First-principles data

We ran GGA-PBEsol on the (100) surface of Ge5Si (Imm2) (6.0 Å film, hydrogen-capped) and found that its calculated band gap is 1.3 eV.

When a neutral missing C atom (v_C) (site 1 of 2) in ordered Si₂.₅Ge₀.₅C₂ (Cm) (30-atom host supercell, chemical potentials taken from the elemental phases) is calculated with DFT-LDA (remark: doubtful: it includes the strain energy of another functional's geometry), the E_f is 2.3 eV.

When the (112̄0) surface plane of TiSiC₂ (P3m1) (8.1 Å thick) is calculated with RPBE, the electron affinity (EA) is 3.2 eV.

We ran PET-OMAD-S+D3(BJ) (machine-learned potential) on a neutral missing Se atom (v_Se) (3-fold site) in rhombohedral antimony(III) selenide (supercell of 35 atoms, under antimony-rich conditions) and found that its E_f is 1.1 eV.

We ran r²SCAN+D4 on a neutral missing Zn atom (v_Zn) (site 1 of 2) in ordered Mg₀.₅Zn₀.₅O (C2/m) (simulation box of 24 atoms) and found that its total spin magnetic moment of the cell is 2 μ_B and its maximum local spin moment is 0.230 μ_B.

We ran r²SCAN on Mg₂TiGeO₆ (R3) and found that its unit-cell parameter a is 5.010 Å and its c is 13.75 Å.

We ran SevenNet-0 (machine-learned potential) on CaCdC2O6 (R-3) and found that its average volume per atom is 12 Å^3/atom.

When the (112̄0) surface plane of dimolybdenum nitride (Mo₂N) (R3̄m) (5.8 Å thick) is calculated with GGA-PBE, the surface energy is 2.6 J/m2.

We ran HSE06@PBE on the (11-20) surface of AlGaAs2 (P3m1) (4.0 Å film) and found that its calculated smallest valence-to-conduction band gap at the same k-point is 2.614 eV.

When the (001) surface plane of rock-salt titanium mononitride (Fm3̄m) (6.4 Å thick) is calculated with GGA-PBEsol, the N(E) within ~0.2 eV of EF is 0.403 states/eV per atom.

When FeCoMn₂ (F4̄3m) is calculated with r²SCAN+rVV10 (remark: doubtful), the average volume per atom is 13 Å^3/atom.

When the (001) surface plane of scheelite-type strontium tungstate (11.8 Å thick) is calculated with WC, the IP is 6.9 eV.